When an N atom (bonded to 3 C; one of 2 alike) of intact adsorbed 1,3-dimethylimidazol-2-ylidene on adsorbate-free Cu(111) (coverage 1.14 × 10¹⁴ cm⁻²) is calculated with r2SCAN ΔSCF on r2SCAN+rVV10 geometries (remark: not checked against measurements), the initial-state part of the N 1s shift (relative to N bonded to 3 C in gaseous IMe, after adding the adsorbate-free surface's work function) is 2.36 eV. When an O atom (bonded to 1 In, 1 Ga and 1 Zn; 2.56 Å from the defect) at an O vacancy holding one H (charge -1; as H on metal; the missing O was bonded to 2 In, 1 Ga and 1 Zn; nearest metals Zn at 1.7 Å, Ga at 1.7 Å, In at 2.0 Å, In at 2.3 Å and Zn at 3.2 Å) in a-InGaZnO₄ cooled at a rate of 3 × 10¹² K/s is calculated with HSE06 on r2SCAN geometries (remark: such values missed their lab check; a learned potential made the glass; it may ionize in a larger cell; metals trap two of the electrons, and in HSE06 such forms are almost never as stable as charge +1), the ¹⁷O quadrupole coupling constant (C_Q) is 5.05 MHz. We ran r²SCAN on O trapped at a vacancy of Ti in AlTi in P4/mmm (O coordination: 2 Al + 3 Ti) (remark: run without spin, though r2SCAN would give the crystal moments) and found that its O Bader charge is -1.63 e and its O Bader volume is 12.6 Å³. When a silicon dopant on an aluminum site (Si_Al) in Al₃Ti in I4/mmm (4d Wyckoff site of Al, TiAl3 structure type, Pearson symbol tI8) is calculated with RPBE + defect scattering theory (remark: not checked against measurements), the direction-averaged residual resistivity per atomic percent in the dilute limit is 1.34 μΩ cm per at.%. We ran harmonic transition-state theory on rev-vdW-DF2 on C₂H₂* + O* -> CHC* + OH* on Ir (211) (remark: this method missed its lab check on barriers) and found that its log₁₀(k_1/s⁻¹), forward step, per site with θ = 1 for each adsorbed reactant, T = 200 °C is -6.3, its log₁₀(k_1/s⁻¹), forward step, per site with θ = 1 for each adsorbed reactant, T = 300 °C is -2.8, its log₁₀(k_1/s⁻¹), forward step, per site with θ = 1 for each adsorbed reactant, T = 400 °C is -0.4 and its lg(k_rev/s⁻¹) at 300 °C, site-normalised, unit coverages is -4.0. When S on As's site at the As core of the Lomer edge dislocation in AsGa in F4̄3m (Burgers vector 1/2⟨110⟩, line along ⟨110⟩, glide plane (001), core structure: 5/7 ring, one defect per 16.0 Å of line) is calculated with r²SCAN (remark: this method missed its lab check in Si; the clean dislocation would itself be charged; includes the potential of a charged line, which depends on the cell; the crystal between the cell's cores is strongly sheared), the binding energy to the dislocation in charge state +1 (positive = attractive) is 0.39 eV. When the reaction Hf(MeCp)2Me(OMe) → C14H19HfO* + H* (by C-H scission; Hf(MeCp)2Me(OMe) = methoxo(methyl)bis(methylcyclopentadienyl)hafnium) at a full inhibitor layer of pyridine (bound by pyridine → C5H4N* + ½ H2; 4.7 per nm²), less one molecule per cell, on clean tungsten (110) surface (10 Pa gas pressure, 1.48 nm² cell) is calculated with transition-state theory on optB88-vdW//r2SCAN+rVV10 (remark: not checked against measurements; the reference layer relaxed to a lower form; with estimated vibrations), the Arrhenius activation energy at 250 °C, relative to the adsorbed state is 1.44 eV, the log10 of the first-order rate constant for reaction of the adsorbed species, in s⁻¹, at 250 °C is -3.2 and the log10 of the reactive sticking probability at 250 °C is -12.7. We ran ωB97M-V//ωB97X-D3(BJ) on gaseous IrCp(CO)(NH3) (name: ammine(carbonyl)(cyclopentadienyl)iridium) and found that its cation energy change on optimisation from the neutral molecule's geometry is -0.23 eV. When the etch step (*NH)3SiF + CH3F(g) → (*NH)2SiF2 + *NH(CH3) (CH3F breaking the Si-N back bond; NH in place of three of the site's O neighbours) on α-cristobalite SiO2(101) with 4.9 single silanols per nm² (1.63 nm² cell) is calculated with r2SCAN+rVV10, the zero-point correction to the activation barrier from the adsorbed state is -0.02 eV, the zero-point vibrational energy correction to the TS energy, with separated reactants as the zero of energy is 0.01 eV, the zero-point vibrational energy correction to the adsorption energy before reaction is 0.04 eV and the change in zero-point energy from the separated reactants to the product is 0.12 eV. When the gas-phase dissociative ionization e⁻ + TiCl3(OPh) → TiCl2(OPh) + Cl⁺ + 2 e⁻ is calculated with r2SCAN-D4//ωB97X-D3(BJ) (remark: not checked against measurements), the thermodynamic threshold energy at 0 K is 17.29 eV. When the reaction CH3NCH* → CH3* + HCN* on Si/Ti-terminated Ti5Si3(0001) is calculated with harmonic transition-state theory on optB88-vdW//rev-vdW-DF2 (remark: the same calculation in rev-vdW-DF2 missed its lab check on barriers; the program warned about an electronic state), the log10(k_f/s⁻¹) at 200 °C is 3.5, the log10(k_f/s⁻¹) at 300 °C is 5.4 and the log10(k_f/s⁻¹) at 400 °C is 6.7. We ran LAK on r2SCAN geometries on crystalline InAs (F-43m) containing 6.25 Te_As impurities per hundred As sites (1.1×10²¹ cm⁻³) (periodic doping, neutral charge state, lattice vectors held at pristine r2SCAN+rVV10 values, SOC off) (remark: not checked against measurements) and found that its rigid-band Fermi level above the CBM of the pristine host at the same electron density is 1.318 eV and its Fermi-level density of states N(E_F) for the same number of electrons in rigid host bands is 5.4e+21 per eV per cm³. When one adsorbed Cl atom on an Ag(111) substrate is calculated with RPBE (remark: not checked against measurements), the E_ads (vs. isolated atom, negative = bound) is -2.694 eV. When the recoil ejection of GeH from the surface of slab of Si₀.₅Ge₀.₅(100)-(2×1) with one H at each end of every surface dimer (kick along the outward normal to the group GeH as a whole, which has 2 Ge-Ge and 1 Ge-Si bonds to the surface and whose Ge lies 1.45 Å below the highest atom, 1.22 nm² cell at 0 K) is calculated with HSE06 on r2SCAN geometries (remark: not checked against measurements), the ΔE for removal of neutral GeH to infinity (all atoms frozen) is 6.12 eV. We ran r2SCAN+rVV10 on the reaction C3H9OSi* + H2 → C3H10OSi + H* at a full inhibitor layer of (dimethylamino)trimethylsilane (bound by SiMe3(NMe2) + H* → SiC3H9* + C2H7N; 2.5 per nm²) on amorphous HfO₂ surface bearing 6.7 OH groups per nm² (A = 1.19 nm² per cell) (remark: this method missed its lab check on layers' densities and losses; one patch of a glass that a learned potential made) and found that its ΔE‡ (from the adsorbed state) is 1.65 eV, its apparent activation energy relative to the separated reactants is 1.52 eV, its reaction energy from the separated reactants to the adsorbed products is 1.51 eV, its net reaction energy with reactants and products at infinite separation is 2.01 eV and its E_des of the gaseous product is 0.50 eV. We ran RPBE + transition-state theory with r2SCAN vibrations on Al₃Pt₂ in P3̄m1 (0.2 at.% Pt-rich) (remark: the same calculation in r2SCAN missed its lab check on diffusion in compounds; a lower path may exist) and found that its Arrhenius activation energy of the c-axis mass-transport diffusion coefficient of Pt (not the tracer coefficient) at 300 °C is 1.70 eV, its log₁₀(D_c / cm² s⁻¹) for net Pt transport at 100 °C (non-tracer) is -30.2, its log₁₀(D_c / cm² s⁻¹) for net Pt transport at 300 °C (non-tracer) is -22.2 and its log₁₀(D_c / cm² s⁻¹) for net Pt transport at 400 °C (non-tracer) is -20.0. When the reaction HCl(g) → HCl(surface, split or whole) on initially clean anatase TiO₂(101) after adsorption of 3.4 HCl/nm² (surface area of 1.16 nm² per cell) is calculated with r2SCAN+rVV10 (remark: not checked against measurements), the integral reaction energy at this coverage, averaged from zero coverage is -1.23 eV and the mean ΔE_rxn from 2.6 nm⁻² up to this coverage is -1.27 eV. When the gas-phase reaction Ta(NMe2)5 + NH3 → Ta(NH2)(NMe2)4 + HNMe2 is calculated with transition-state theory on PBE0-D3(BJ) (remark: not checked against measurements; the barrier from the reactants' complex may be much higher), the log10 of the pseudo-first-order rate constant in s⁻¹ at 100 Pa of co-reactant and 200 °C is -0.6, the log10 of the pseudo-first-order rate constant in s⁻¹ at 100 Pa of co-reactant and 300 °C is -0.2 and the log10 of the pseudo-first-order rate constant in s⁻¹ at 100 Pa of co-reactant and 400 °C is 0.0. When Mo(110) with adsorbed AlHCl₂ is calculated with detailed balance with unit sticking on RPBE//rev-vdW-DF2 (remark: the same calculation in rev-vdW-DF2 missed its lab check on binding energies; some starts fell apart, so it may be short-lived), the log₁₀ of the desorption rate coefficient in s⁻¹ at 200 °C is -0.4, the log₁₀ of the desorption rate coefficient in s⁻¹ at 300 °C is 2.5 and the log₁₀ of the desorption rate coefficient in s⁻¹ at 400 °C is 4.5. We ran r2SCAN on r2SCAN+rVV10 geometries on a surface N atom (bonded to H and 3 Ga; level with the adsorbate-free surface's top heavy atom) beside reacted acetylacetone (enol) (split into C5H7O2 (on Ga) and H (on N)) on clean GaN(101̄0) slab (coverage 1.01 × 10¹⁴ cm⁻²) (remark: other products may be lower) and found that its Bader effective charge of nitrogen in the ground state is -1.50 e and its q_Bader(N) with the core hole (hole charge included) is -1.32 e. We ran ωB97M-V//ωB97X-D3(BJ) on the W(C₂H₅)F₅···Al(C₂H₅)₂F product complex formed by gas-phase ligand exchange between WF₆ and Al(C₂H₅)₃ (calculated as a singlet) (remark: not checked against measurements) and found that its H_rel (298 K, separated reactants as zero) is -140.4 kJ/mol. When Lu₂Ni₃Si₅ in Ibam (r²SCAN geometry, c < a < b setting) is calculated with r2SCAN + SOC, the Sharvin conductance per unit area through the (111) plane is 0.341 ×10¹⁵ S/m². When a Ga atom (bonded to 4 O at 1.85 to 1.93 Å) in a-In–Ga–Zn–O with cation ratio In:Ga:Zn = 2:1:1 (melt-quench model no. 4, without defects) is calculated with r2SCAN with semicore states (remark: such values missed their lab check; a learned potential made the glass), the C_Q (e²qQ/h) of ⁷¹Ga is 15.6 MHz. We ran r2SCAN ΔSCF on an O atom (of a hydroxyl; neighbours Ga at 1.83 Å (which has 4 O), Zn at 2.03 Å (4 O); H at 0.997 Å; 1.0 Å from the defect) at interstitial H (charge -1; as a hydroxyl; nearest metals Zn at 2.3 Å, Ga at 2.3 Å, Ga at 2.5 Å, Ga at 3.2 Å and Zn at 3.3 Å) in amorphous gallium-zinc oxide (1:1 Ga:Zn) (remark: a learned potential made the glass; it may ionize in a larger cell; metals trap two of the electrons, and in HSE06 such forms are almost never as stable as charge +1; includes a lasting rearrangement of the glass; without the cell's charged background, about 0.2 eV higher per unit of positive charge) and found that its E_B(O 1s) − ⟨E_B(O 1s, defect-free film)⟩ is 0.63 eV.